Computed values

| Compound | Case | Theory | Remark | Result |
|---|---|---|---|---|
| Ru(acac)2(CO)2* ⟶ Ru(acac)2(CO)* + CO* over Ru(0001) at a precoverage of 23.9 B nm⁻² | 1.59 nm² cell, acac: acetylacetonate | harmonic transition-state theory on RPBE//rev-vdW-DF2 | the surface itself rearranges; the barrier may be too high, as the path starts above the reactants' lowest state; the saddle has no imaginary mode on a rigid slab; the search may have missed a lower arrangement of the layer; may be too fast, as any rise to the separated fragments isn't counted; the reactant is unbound in this method, so this means little | log10 of the rate constant of the forward reaction in s⁻¹ at 200 °C 1.1; log10 of the rate constant of the forward reaction in s⁻¹ at 300 °C 3.2; log10 of the rate constant of the forward reaction in s⁻¹ at 400 °C 4.7 |
| dissociation of adsorbed HCOOH into adsorbed HCOO and H on Ir(111) at an EtCp precoverage of 1.2 nm⁻² | A = 1.61 nm² | harmonic transition-state theory on optB88-vdW//rev-vdW-DF2 | the same calculation in rev-vdW-DF2 missed its lab check on clean surfaces' barriers | log10 of the rate constant of the forward reaction in s⁻¹ at 200 °C 12.4; log10 of the rate constant of the forward reaction in s⁻¹ at 300 °C 12.5; log10 of the rate constant of the forward reaction in s⁻¹ at 400 °C 12.6; log10 of the reverse rate coefficient in s⁻¹ per surface site at 300 °C, for unit coverages of the reacting species 7.3 |
| cyclo[CCH(O)CH2CH2CCHCHCH2]* + * → cyclo[CCH(O)CH2CH2CCHCHCH]* + H* over Rh(100) | - | harmonic transition-state theory on optB88-vdW//rev-vdW-DF2 | the same calculation in rev-vdW-DF2 missed its lab check on barriers | log10 of the rate constant of the forward reaction in s⁻¹ at 200 °C 8.4; log10 of the rate constant of the forward reaction in s⁻¹ at 300 °C 9.3; log10 of the rate constant of the forward reaction in s⁻¹ at 400 °C 9.9; log10 of the reverse rate coefficient in s⁻¹ per surface site at 300 °C, for unit coverages of the reacting species 5.6 |